DFT results

| compound | space group | case | theory | calculated band gap [eV] | experiment |
|---|---|---|---|---|---|
| Ag2TeI4 | I4/m, tetragonal | +1.6% equibiaxial strain in (100) | GGA-PBEsol | 1.42 | - |
| BeSe | P4/nmm | - | PBEsol+D3 | 2.36 | BeSe (F-43m): band gap 4.0 eV |
| TiGe | Cmcm, orthorhombic | - | PBEsol+DMFT | 0.00 | - |
| ordered InAs0.8Sb0.2 | R3m, rhombohedral | - | revTPSS | 0.00 | - |
| MgLa2ZrO6 | R3, rhombohedral | - | HSE06 hybrid DFT | 6.17 | - |
| MgMoN2 | P63/mmc | +1.6% uniaxial strain along [11-20], other dimensions held | DD-r2SCANH | 1.10 | - |
| CuHg2AlSe4 | I-4, tetragonal | in the CuHg2AlS4 lattice | evGW@r2SCAN | 0.90 | - |
| Ba2PdCu | Amm2, orthorhombic | - | DFT-LDA | 0.00 | - |